Within scalar-relativistic r2SCAN, a single gas-phase pair of neutral S and Ti atoms (lowest-energy electronic solution found, interaction potential in units of the bare nucleus–nucleus Coulomb energy) (remark: not checked against measurements; r2SCAN's free Ti atom has a configuration that isn't the lowest in CCSD(T)) is found to have a screening function at r = 0.8 Å of 0.0295, a screening function at r = 0.9 Å of 0.0201, a screening function at r = 1 Å of 0.0137, a screening function at r = 1.1 Å of 0.00953, a screening function at r = 1.2 Å of 0.00662 and a screening function at r = 1.3 Å of 0.00443. Within RPBE//r2SCAN+rVV10, the reaction PhNMe2 → C8H10N* + H* (by C-H scission; PhNMe2 = N,N-dimethylaniline) on bare Ru(0001) (1.01 nm² cell) (remark: r2SCAN+rVV10 missed its lab check on barriers) is found to have an Ea from the adsorbed state of 0.84 eV and a transition-state level, with the zero of energy at the separated reactants of 0.30 eV.